Calculated properties

r2SCAN gives the hafnium trialuminide/AlGaN<sub>2</sub> (000-1) interface an interface energy of 1.32 J/m².

r2SCAN predicts that the rhenium/α-Ga<sub>2</sub>O<sub>3</sub> (0001) interface has an interface energy of 2.20 J/m².

r2SCAN gives the Sc<sub>3</sub>Si<sub>5</sub>/boron phosphide (001) interface an interface energy of 0.87 J/m².

r2SCAN predicts that the LaCu<sub>2</sub>/Ga<sub>2</sub>AsP (001) interface has an interface energy of -1.15 J/m².

r2SCAN predicts that the diplatinum silicide/silicon (110) interface, with segregated As has an interface energy of 0.46 J/m².

r2SCAN gives Ti on CdS(10-10) an interface energy of -1.74 J/m².

r2SCAN gives the NbNi<sub>3</sub>/indium phosphide (001) interface an interface energy of 0.44 J/m².

r2SCAN predicts that the Hf<sub>3</sub>Ge<sub>2</sub>/c-BN (001) interface has an interface energy of 2.78 J/m².

r2SCAN predicts that the YCu<sub>2</sub>/4H-SiC (0001) interface has an interface energy of 1.23 J/m².

r2SCAN predicts that the TaRh<sub>3</sub>/AlGaAs<sub>2</sub> (001) interface has an interface energy of 0.68 J/m².

r2SCAN predicts that YPt2 on AlGaSb2(110) has an interface energy of 0.32 J/m².

r2SCAN gives the YZn/SiGe (001) interface an interface energy of -0.63 J/m².